Calculations on the band of the Si-O stretch of OH bonded to Si (mixed with the motion of the slab's own bonds; bend of OH bonded to Si; the higher in wavenumber of 2 such; 6 modes per cell) at the reacting site before the step O-MoOCl3* + NH3 → O-MoOCl2(NH2)* + HCl (earlier: MoOCl4 binds at O-H and loses Cl as HCl) on α-cristobalite SiO2(101) with 4.9 single silanols per nm² (1.6 nm² cell) with r2SCAN+rVV10 (remark: such values missed their lab check in r2SCAN+rVV10) yield an intensity-weighted mean harmonic frequency of 973 cm-1 and an ω_harm (D in place of H) of 954 cm-1.